MnPtNi4 (space group Cmmm), +1.5% uniaxial strain along [100] by PBEsol (remark: without LO-TO splitting) => ω_max(Γ) 268 1/cm
Au₂HgS₂Se₂Si (space group Fmm2) by WC (remark: without LO-TO splitting) => ω_max(Γ) 455 1/cm
AlNi₇ (space group I4/mmm), +0.75% biaxial strain in the (100) plane by PET-OMat-S (machine-learned potential) (remark: without LO-TO splitting) => ω_max(Γ) 331 1/cm
ZrMoCN (space group P-6) by MACE-MPA-0 (machine-learned potential) (remark: without LO-TO splitting) => ω_max(Γ) 600 1/cm
ordered MoS₀.₅SeTe₀.₅ (space group P3m1) by r2SCAN+rVV10 (remark: without LO-TO splitting) => ω_max(Γ) 379 1/cm
Co₂CuHf (space group P4/mmm), on the lattice of HfRh2Cu by HSE06 (remark: doubtful; without LO-TO splitting) => ω_max(Γ) 223 1/cm
P₂Sn₂Te₅ (space group P-3m1) by LDA (remark: without LO-TO splitting) => ω_max(Γ) 250 1/cm
B₂Ti₂Zr (space group I4/mmm) by SevenNet-0 (machine-learned potential) (remark: without LO-TO splitting) => ω_max(Γ) 902 1/cm
Co₄V₃Zn (space group R-3m), on the lattice of Ti3Co4Zn by PBEsol (remark: without LO-TO splitting) => ω_max(Γ) 252 1/cm
Y4Hg3Zn (space group P4/mmm), at 8 GPa by PBEsol (remark: without LO-TO splitting) => ω_max(Γ) 176 1/cm
PbSeTeZn (space group R3m) by r²SCAN (remark: without LO-TO splitting) => ω_max(Γ) 193 1/cm
Ag₂CdO₄Zr (space group I-4) by PBEsol (remark: without LO-TO splitting) => ω_max(Γ) 681 1/cm
InAl3P4 (space group Pmm2) by r2SCAN+D3(BJ)-ATM (remark: without LO-TO splitting) => ω_max(Γ) 449 1/cm
C₄HfNb₂Ta (space group Pmm2) by PBEsol (remark: without LO-TO splitting) => ω_max(Γ) 661 1/cm
CuIn₃N₂S₂ (space group P-4m2) by PBEsol (remark: without LO-TO splitting) => ω_max(Γ) 501 1/cm
GeSi₂Ta₂V (space group Cmmm) by HSE06 (remark: without LO-TO splitting) => ω_max(Γ) 435 1/cm
Cd₂MgSe₆Zn₃ (space group Pmm2) by PBEsol (remark: without LO-TO splitting) => ω_max(Γ) 323 1/cm
Si₂Ta₃Ti (space group Fmm2), +1% biaxial strain in the (001) plane by PBEsol (remark: without LO-TO splitting) => ω_max(Γ) 427 1/cm
C15 TaV₂ (space group Fd-3m), -0.8% biaxial strain in the (111) plane by HISS (remark: without LO-TO splitting) => ω_max(Γ) 304 1/cm
Au₂BaZn₂ (space group I4/mmm) by HSE12s (remark: without LO-TO splitting) => ω_max(Γ) 136 1/cm
ordered Ga₀.₈Al₀.₂N (space group I-4) by PBEsol (remark: without LO-TO splitting) => ω_max(Γ) 696 1/cm
Cu₂InLaO₄ (space group P-3m1), -1.5% biaxial strain in the (0001) plane by HSE06 (remark: without LO-TO splitting) => ω_max(Γ) 712 1/cm
Na₄P₂Ra (space group R-3m), -2% uniaxial strain along [1-100] by HSE06 (remark: without LO-TO splitting) => ω_max(Γ) 253 1/cm
Bi₂PbZn (space group I-42d), on the lattice of ZnSnBi2 by PET-OMat-S (machine-learned potential) (remark: without LO-TO splitting) => ω_max(Γ) 168 1/cm